First-principles data

TlScS2 (P63/mmc), (0001) surface; r2SCAN (remark: may be polar); surface energy: 0.80 J/m2
T2-Mo$_5$SiB$_2$(114) surface; r2SCAN; surface energy: 2.95 J/m2
Ag1 Al1 Cd1 Te3(112) surface (Cm); r2SCAN; surface energy: 0.30 J/m2
Al3 C1 Hf5(10$\bar{1}$2) surface (P6$_3$/mcm); r2SCAN; surface energy: 2.09 J/m2